* bare Mo(110), surface Mo atom (bonded to 10 Mo, and to Co of the adsorbate; 0.1 Å above the adsorbate-free surface's top heavy atom; one of 3 alike) beside the adsorbed product of the step Co(C5H5)(CO)* → Co(C5H5)* + CO* (earlier: CoCp(CO)2 dissociates at its bond to CO), coverage 0.89 per nm²: r2SCAN+rVV10 (remark: the product may have lower forms) d_min(Mo–Mo) 2.64 angstrom, longest Mo-Mo bond distance 3.23 angstrom, molybdenum–cobalt bond distance to the adsorbate 2.34 angstrom